Relaxed structures from a DFT study of these cases:
- solid Yb(C11H24N3)(C5H5)2 (C11H24N3 has SMILES CC(C)[N-]C(=NC(C)(C)C)NC(C)C); molecular crystal
- gaseous Yb(C11H24N3)(C5H5)2 (C11H24N3 has SMILES CC(C)[N-]C(=NC(C)(C)C)NC(C)C)

They can include metastable forms, forms that only their symmetry keeps from distorting, and reference structures, such as a clean host or a free molecule. Many lattices were held, and may come from another functional.

The crystal (Yb(C11H24N3)(C5H5)2), relaxed in rev-vdW-DF2 with the lattice free:
{"group": "Pbca", "cell": {"a": 10.816, "b": 14.829, "c": 25.9}, "sites": [["C", "8c", 0.0167, 0.2391, 0.974], ["C", "8c", 0.019, 0.7055, 0.2191], ["C", "8c", 0.0271, 0.5496, 0.7798], ["C", "8c", 0.0293, 0.731, 0.6785], ["C", "8c", 0.0557, 0.6155, 0.9862], ["C", "8c", 0.0637, 0.1395, 0.649], ["C", "8c", 0.0675, 0.6787, 0.0328], ["C", "8c", 0.0679, 0.0469, 0.676], ["C", "8c", 0.088, 0.5604, 0.1009], ["C", "8c", 0.0881, 0.0038, 0.063], ["C", "8c", 0.089, 0.1914, 0.8295], ["C", "8c", 0.1061, 0.2057, 0.2635], ["C", "8c", 0.1451, 0.6399, 0.3598], ["C", "8c", 0.166, 0.1462, 0.1055], ["C", "8c", 0.1722, 0.2298, 0.7932], ["C", "8c", 0.1791, 0.5492, 0.3499], ["C", "8c", 0.1862, 0.6625, 0.4102], ["C", "8c", 0.1941, 0.0714, 0.0666], ["C", "8c", 0.1966, 0.0312, 0.7001], ["C", "8c", 0.2396, 0.5151, 0.3946], ["C", "8c", 0.2439, 0.5849, 0.4319], ["H", "8c", 0.0014, 0.0375, 0.052], ["H", "8c", 0.0084, 0.6057, 0.7531], ["H", "8c", 0.0092, 0.7005, 0.4913], ["H", "8c", 0.0103, 0.1937, 0.9405], ["H", "8c", 0.0251, 0.0138, 0.2575], ["H", "8c", 0.0306, 0.6529, 0.8652], ["H", "8c", 0.0409, 0.0936, 0.5189], ["H", "8c", 0.0719, 0.5284, 0.6009], ["H", "8c", 0.0842, 0.6504, 0.9506], ["H", "8c", 0.0877, 0.1873, 0.0921], ["H", "8c", 0.089, 0.193, 0.6766], ["H", "8c", 0.0935, 0.6638, 0.2343], ["H", "8c", 0.0958, 0.6843, 0.3334], ["H", "8c", 0.1084, 0.549, 0.5343], ["H", "8c", 0.1112, 0.1395, 0.8578], ["H", "8c", 0.1129, 0.5548, 0.9906], ["H", "8c", 0.1132, 0.7157, 0.6569], ["H", "8c", 0.1139, 0.2394, 0.4783], ["H", "8c", 0.1209, 0.5583, 0.7958], ["H", "8c", 0.1265, 0.1447, 0.6156], ["H", "8c", 0.1407, 0.1171, 0.1432], ["H", "8c", 0.1441, 0.1646, 0.2324], ["H", "8c", 0.1598, 0.5116, 0.3146], ["H", "8c", 0.1641, 0.7046, 0.0339], ["H", "8c", 0.1752, 0.7277, 0.4291], ["H", "8c", 0.2014, 0.5366, 0.2176], ["H", "8c", 0.2076, 0.1015, 0.028], ["H", "8c", 0.2129, 0.0816, 0.7306], ["H", "8c", 0.2146, 0.0803, 0.4701], ["H", "8c", 0.2152, 0.0378, 0.5996], ["H", "8c", 0.2216, 0.5522, 0.8992], ["H", "8c", 0.2265, 0.5371, 0.6724], ["H", "8c", 0.2303, 0.7132, 0.7888], ["H", "8c", 0.2467, 0.1905, 0.111], ["N", "8c", 0.0268, 0.5265, 0.142], ["N", "8c", 0.0356, 0.6355, 0.0815], ["N", "8c", 0.1932, 0.5202, 0.0806], ["Yb", "8c", 0.1122, 0.1393, 0.3572]]}

A free molecule (21 C, 34 H, 3 N and 1 Yb atoms), relaxed in rev-vdW-DF2:
59
pbc="F F F"
H 2.236 -0.833 -1.501
H 0.087 -1.725 -3.343
H -0.92 -2.089 -1.919
H -0.369 -3.413 -2.982
H 2.176 -3.984 -3.043
H 2.6 -2.277 -3.304
H 3.281 -3.164 -1.908
H 1.734 -2.771 1.157
H 0.713 -3.926 2.063
H 0.954 -2.267 2.673
H -1.573 -1.836 2.752
H -1.81 -3.529 2.242
H -2.568 -2.205 1.316
H 1.742 0.286 -3.04
H 1.881 2.023 -3.36
H 0.287 1.304 -3.006
H 3.636 2.206 -1.453
H 3.471 0.499 -1
H 3.159 1.757 0.209
H 1.706 3.74 -1.639
H 1.226 3.328 0.03
H 0.046 3.176 -1.304
H 1.012 -3.406 -0.936
H -0.588 -3.1 0.146
H 1.772 1.672 2.426
H 0.375 -0.31 3.588
H 0.147 3.829 2.222
H -2.128 0.598 4.076
H -2.251 3.161 3.243
H -3.932 2.609 1.562
H -4.181 -0.051 1.215
H -2.491 3.595 -0.493
H -2.898 -0.717 -1.07
H -1.863 1.53 -2.13
N 1.551 -1.372 -0.979
N -0.311 -1.03 0.518
N 0.696 0.786 -0.362
C -0.08 -2.451 -2.531
C 2.383 -3.034 -2.531
C 0.821 -2.872 1.762
C -1.668 -2.5 1.877
C 1.356 1.273 -2.746
C 3.037 1.501 -0.854
C 1.105 3.049 -1.028
C 1.184 -2.614 -1.684
C -0.422 -2.402 0.993
C 1.546 1.591 -1.246
C 0.654 -0.561 -0.293
C 0.734 1.728 2.749
C -0.004 0.681 3.352
C -0.123 2.856 2.63
C -1.321 1.157 3.605
C -1.386 2.506 3.17
C -3.517 2.032 0.739
C -3.645 0.632 0.557
C -2.753 2.548 -0.339
C -2.98 0.283 -0.65
C -2.428 1.465 -1.203
Yb -1.097 1.042 1.007

A free molecule (21 C, 34 H, 3 N and 1 Yb atoms), relaxed in rev-vdW-DF2:
59
pbc="F F F"
H 2.237 -0.877 -1.453
H -0.882 -2.255 -1.915
H -0.255 -3.615 -2.888
H 0.154 -1.933 -3.329
H 3.355 -3.165 -1.739
H 2.314 -4.087 -2.856
H 2.677 -2.38 -3.197
H 1.643 -2.61 1.394
H 0.598 -3.759 2.279
H 0.694 -2.051 2.793
H -1.875 -1.764 2.575
H -1.949 -3.498 2.169
H -2.673 -2.291 1.069
H 0.285 1.061 -3.126
H 1.804 0.138 -3.073
H 1.84 1.856 -3.499
H 3.043 1.863 0.119
H 3.568 2.193 -1.558
H 3.425 0.522 -0.976
H 1.621 3.663 -1.884
H 1.028 3.346 -0.232
H -0.045 3.073 -1.634
H 1.072 -3.452 -0.813
H -0.534 -3.12 0.186
H -1.089 3.857 2.703
H 1.382 2.983 2.045
H -2.4 1.814 3.891
H 1.583 0.402 2.782
H -0.739 -0.309 3.965
H -3.688 2.912 1.688
H -4.197 0.271 1.467
H -2.331 3.692 -0.505
H -3.152 -0.582 -0.879
H -2.006 1.523 -2.097
N 1.532 -1.402 -0.946
N -0.399 -1.021 0.455
N 0.635 0.768 -0.456
C -0.013 -2.62 -2.483
C 2.469 -3.104 -2.39
C 0.682 -2.72 1.918
C -1.828 -2.489 1.746
C 1.35 1.114 -2.849
C 2.965 1.522 -0.925
C 0.993 2.995 -1.275
C 1.232 -2.691 -1.596
C -0.497 -2.368 1
C 1.487 1.54 -1.369
C 0.594 -0.576 -0.338
C -0.696 2.855 2.873
C 0.602 2.396 2.527
C -1.386 1.782 3.498
C 0.715 1.041 2.928
C -0.513 0.664 3.531
C -3.397 2.272 0.857
C -3.659 0.882 0.743
C -2.675 2.68 -0.293
C -3.119 0.436 -0.495
C -2.51 1.543 -1.133
Yb -1.072 1.077 1
